Calculated properties

We ran DFT (r2SCAN) on a neutral vacancy on the Sb sublattice (next to 1 Al and 3 Ga) in AlGa₂Sb₃ in No. 8 (30-atom cell, from the pure elements) (remark: doubtful) and found that its ΔEf is 3.48 eV.